Computed values

RuGe (Pm$\bar{3}$m)
functional: PBEsol
atomic volume: 13.5 A^3/atom

TiGaAl (P$\bar{6}$m2)
functional: r2SCAN
atomic volume: 15.6 A^3/atom

Cu$_2$CoCrO$_4$ (C2/m), (001) biaxial strain, ε = -1.2%
functional: HISS
atomic volume: 10.1 A^3/atom

LaThN$_2$I (P2$_1$/m)
functional: PBEsol
atomic volume: 24.9 A^3/atom